Computed values

Task: estimate the HSE06-D3(BJ)//r2SCAN+rVV10 result for the reaction Ga-O-H* + LaCp3 → Ga-O-La(C5H5)2* + CpH (next cycle's ligand exchange; following O-H* + GaMe3 → O-GaMe2* + CH4 and then O-GaMe2* + H2O → O-GaMe(OH)* + CH4 and then O-GaMe(OH)* + H2O → O-Ga(OH)2* + CH4; the grafted Ga is bonded to one O and one OH of the surface) on α-cristobalite SiO2(101) surface with 4.9 single silanol groups/nm² (1.63 nm² cell) (remark: the reference surface relaxed to a lower form; the starting fragment isn't quite the equation's).
Answer: theoretical initial band gap E_g of the thin slab with its surface states 7.14 eV, energy of the slab's highest occupied state with respect to vacuum prior to reaction -8.66 eV, energy of the slab's lowest unoccupied state relative to the vacuum level before reaction -1.51 eV, theoretical thin-slab band gap with surface states for the activated complex 4.10 eV, theoretical band gap of the thin slab after the reaction step (surface states included, any gas-phase product removed) 4.50 eV and ε_HOMO of the product slab relative to the vacuum level after removal of any volatile product -6.16 eV